Compound & Case & Functional & Remark & Result \\
\hline
amorphous Si3N4 with 4.3×10¹⁴ cm⁻² NH2 and 4.3×10¹⁴ cm⁻² NH & reaction [C2H3O2]* + Ru(cymene)(chd) → [C2H3O2]Ru(cymene)* + chd (Ru(cymene)(chd) = (1,3-cyclohexadiene)(p-cymene)ruthenium) at a full inhibitor layer of acetic acid (bound by AcOH + NH2* → C2H3O2* + NH3; 4.3 per nm²), simulation cell cross-section 1.16 nm² & r2SCAN+rVV10 & not checked against measurements; from a constrained structure, not a true saddle; its edge-sharing tetrahedra may be unusually reactive; one patch of a glass that a learned potential made; the slab has a lower form; the true top may be higher & transition-state energy referenced to the reactants at infinite separation 2.60 eV; energy barrier with respect to the adsorbed state 3.55 eV \\
amorphous indium zinc oxide with an atomic In:Zn ratio of 1:5 & O atom (bonded to 1 In and 3 Zn; 3.50 Å from the defect) at an O vacancy holding two H (charge 0; as two H on metals; the missing O was bonded to 3 In; nearest metals In at 2.0 Å, In at 2.3 Å, In at 2.8 Å, Zn at 3.5 Å and Zn at 3.6 Å) & r2SCAN & such values missed their lab check; a learned potential made the glass & ¹⁷O quadrupole coupling C_Q (eQV_zz/h) 2.61 MHz; η (EFG) 0.57 \\
the gas-phase dissociative ionization e⁻ + Ta(NH2)4 → Ta(NH2)3⁺ + NH2 + 2 e⁻ & - & CCSD(T)//ωB97X-D3(BJ) & not checked against measurements & thermochemical reaction threshold ΔE(0 K) 9.54 eV \\
amorphous SiO2 with 2.1 OSiMe3 and 2.1 OH per nm² & O atom (in CH2O2; bonded to C, and to Si of the surface) of reacted HCOOH (turned into C2H5O2 (with CH3 from the slab, on Si)), θ = 0.69 nm⁻² & HSE06 ΔSCF on r2SCAN+rVV10 geometries & not checked against measurements; one small patch, and a learned potential made the glass; the surface is metastable, as it has a lower form; other products may be lower & O 1s binding energy shift relative to O bonded to C in gas-phase HCOOH -2.25 eV \\
wurtzite AlN alloyed with Y at 8.33% of the cation sites & fully relaxed, single Al44Y4N48 SQS & PBEsol & - & clamped static relative permittivity perpendicular to the c axis 8.97; static k value along c at fixed strain 10.96 \\
bare TiN(100) & reaction [C6H6N]* + Ru(dmbd)(CO)3 → [C6H6N]Ru(dmbd)(CO)2* + CO (Ru(dmbd)(CO)3 = tricarbonyl(2,3-dimethylbutadiene)ruthenium) at a full inhibitor layer of aniline (bound by aniline → C6H6N* + ½ H2; 4.5 per nm²), 1.78 nm² cell & rev-vdW-DF2//r2SCAN+rVV10 & not checked against measurements; from a constrained structure, not a true saddle; its electronic state is in doubt & energy barrier with respect to the adsorbed state 5.09 eV \\
180° domain wall on (010) in polar orthorhombic (Pca21) Hf0.986Si0.014O2 & tetragonal distortion pattern preserved across the wall, polar layers aligned, single random configuration of 216 sites & r2SCAN+rVV10 & - & a_single-domain 5.228 angstrom; lattice constant b (of a single domain) 5.009 Å; monodomain lattice parameter c 5.043 angstrom \\
clean (0001) surface of ruthenium & reaction Hf(MeCp)2Me(OMe) → C14H19HfO* + H* (by C-H scission; Hf(MeCp)2Me(OMe) = methoxo(methyl)bis(methylcyclopentadienyl)hafnium) at a full inhibitor layer of 3-hexyne (bound by hexyne → C6H9* + ½ H2; 3.2 per nm²), less one molecule per cell,, 1.57 nm² slab cell, gas phase at 10 Pa & transition-state theory on rev-vdW-DF2//r2SCAN+rVV10 & not checked against measurements; with estimated vibrations & Arrhenius activation energy of the reaction from the adsorbed state at 250 °C 0.75 eV; log10 of the first-order rate constant for reaction of the adsorbed species, in s⁻¹, at 250 °C 3.2; log10 kr (reverse reaction, kr in s⁻¹) at 250 °C 7.7; log10 of the fraction of impinging molecules that react at 250 °C -11.7 \\
breakdown of RhCl(CO)2* into RhCl(CO)* and CO* on an Rh(111) surface carrying a preadsorbed Cl layer of 6.0 atoms per nm² & cell cross-section 1.01 nm^2 & r2SCAN+rVV10//rev-vdW-DF2 & the same calculation in rev-vdW-DF2 missed its lab check on clean surfaces' barriers; an adsorbed state may be short-lived; the slab's lower magnetic state isn't used & activation energy from the adsorbed reactant 0.51 eV \\
2H-aluminum nitride & N-on-Al antisite, charge -1, spin 1/2, about Cs symmetry, nucleus: N with 4 Al at 1.80 to 2.22 Å, 2.7 Å from the atom with the most spin & r2SCAN on HSE06 geometries & - & ¹⁴N nuclear quadrupole coupling constant -0.34 MHz; N↑ − N↓ in the atom's Voronoi cell 0.029 electrons \\
gas-phase dissociative electron attachment e⁻ + Se(OH)(OEt) → Se(OEt) + OH⁻ & - & B2GP-PLYP-D3(BJ)//ωB97X-D3(BJ) & not checked against measurements & thermochemical reaction threshold ΔE(0 K) 1.07 eV \\
the gas-phase dissociative electron attachment e⁻ + SiH3(dmp) → SiH3⁻ + dmp & dmp: 3-dimethylaminopropyl & ωB97M-V//ωB97X-D3(BJ) & not checked against measurements & thermochemical reaction threshold ΔE(0 K) 2.28 eV \\
a-SiBCN (8 at.% H, Si28B24N54C8H10 supercell) & reaction Si-N + NH3 → Si-NH2 + H-N of one molecule with one Si-N bond, in the pre-reactive complex formed at one typical 1.75 Å bond, where the Si to be attacked has 4 N neighbours in the host and the leaving N binds 3 Si at 99° and 125° to that bond & r2SCAN+rVV10 & the glass is a bond-switching model & distance between the attacked Si and the leaving N 1.75 angstrom; Si···N separation of the attacked centre and the guest molecule's N 4.30 angstrom; distance of the transferred hydrogen atom from the molecule's nitrogen atom 1.02 angstrom; leaving N–transferred H separation 4.33 angstrom \\
missing oxygen atom in an amorphous InGaZnO4 network quenched at 3 K/ps & number of atoms: 168, sample index: 4, Fermi level: CBM, reference: ½O2 & DD-PBE0 & a learned potential made the glass; not checked against measurements & sum of the lowest formation energy and the long-range migration barrier, charge +2 4.72 eV \\
H2S adsorbed on the clean, buckled-dimer Ge(100)-p(2×2) surface & adsorbed without dissociation, 0.78/nm² & rev-vdW-DF2//r2SCAN+rVV10 & the same calculation in r2SCAN+rVV10 missed its lab check & adsorption energy E_ads (negative = exothermic) -0.66 eV \\
reaction CH2C* → CH2* + C* on Sc/Si-terminated ScSi(010) (axes c < a < b) & - & RPBE//rev-vdW-DF2 & not checked against measurements; the program warned about an electronic state & reaction energy E_rxn, non-interacting separate adsorbates 1.12 eV \\